monoclinic CsSbF4 (C2) was studied in LDA (remark: doubtful: it relaxed to a cell whose proportions differ from the given one's by over 8%), where its electron effective mass equals 1.74 mₑ.